DFT results

ωB97X-D3(BJ) run on gaseous Co(CO)2(NO)(thf)⁻, doublet, in loosely held pieces, anion of: dicarbonyl(nitrosyl)(tetrahydrofuran)cobalt finished: shortest Co-C distance = 1.763 Å, Co-N distance = 1.707 Å
ωB97X-D3(BJ) run on gaseous CoCp(py)⁺, quartet, cation of: (cyclopentadienyl)(pyridine)cobalt finished: shortest Co-C distance (center to ligand) = 2.124 Å, longest Co-C distance (center to ligand) = 2.252 Å, Co-N distance = 1.985 Å, Cp-Co-N angle = 148 degrees